Calculated properties

PdCoRu<sub>2</sub>Si<sub>8</sub> in P2/m by LDA → cell volume per atom 14.3 Å^3/atom
Hf<sub>2</sub>SiN<sub>4</sub> in I-42d, +2.4% biaxial strain in the (001) plane by PBE (remark: doubtful) → E<sub>strain</sub> 15.56 meV atom⁻¹
Nb<sub>2</sub>S<sub>3</sub>Se in P3m1 by PBE+D3(BJ) (remark: without LO-TO splitting) → highest phonon wavenumber at q = 0 (without LO–TO splitting) 387 cm⁻¹
BaCuRuAs2 in I-4m2 by WC → electronic density of states near the Fermi level (within about 0.2 eV) 0.715 states/eV per atom
HfWSiPd in Pmmm by r²SCAN → cell volume per atom 15.8 Å^3/atom
TiZrNbN<sub>3</sub> in P3m1 by PET-OMat-S (machine-learned potential) (remark: without LO-TO splitting) → highest phonon wavenumber at q = 0 (without LO–TO splitting) 530 cm⁻¹
GeBiSbSe<sub>4</sub> in R3m by rev-vdW-DF2 → ΔE<sub>f</sub> -0.30 eV per atom
Mn<sub>2</sub>CrIn<sub>3</sub>O<sub>9</sub> in Cmcm by PBE+U → cell volume per atom 12.3 Å^3/atom
Sc<sub>2</sub>ZnS<sub>4</sub>, 2D form, on the lattice of ZnAl2S4 by PBEsol (remark: doubtful) → workfunction 6.75 eV
Ti<sub>2</sub>SrPbO<sub>6</sub> in P4/mmm, on the lattice of PbCaTi2O6 by r²SCAN (remark: doubtful) → CBM effective mass 0.65 mₑ
TiZrBa<sub>2</sub>O<sub>6</sub> in Amm2, on the lattice of Pb2ZrTiO6 by PBE (remark: without LO-TO splitting) → highest phonon wavenumber at q = 0 (without LO–TO splitting) 725 cm⁻¹
NaLaSbI in P4/mmm by HSE06 → computed band-gap energy 0.34 eV
ZnGaInO<sub>4</sub> in R3m, +1.5% uniaxial strain along [1-100] by PBE → average strain perpendicular to the loading direction -0.505 %
CuS in P42/mmc, +3% biaxial strain in the (001) plane, other dimensions held by revPBE → computed band-gap energy 0.00 eV
TaZrC<sub>2</sub> in P4/mmm by PBE → cell volume per atom 12.0 Å^3/atom
NbAg<sub>3</sub>Se<sub>4</sub> in P-43m by HSE06 → computed direct band gap 2.554 eV